First-principles data

| formula | space group | system | theory | phonon thermal conductivity [W m-1 K-1] | lattice thermal conductivity κl in the absence of isotopic disorder [W m-1 K-1] | phonon thermal conductivity for a grain size of 100 nm [W m-1 K-1] | thermal diffusivity α (lattice only) [mm²/s] | CV/V [MJ/(m³ K)] | heat-capacity-weighted anharmonic phonon linewidth as a percentage of frequency |
|---|---|---|---|---|---|---|---|---|---|
| Ag2CuTaTe4 | P-42m | at 600 K | r2SCAN+rVV10 | 1.3 | 1.3 | 0.78 | 0.91 | 1.38 | 5.0 |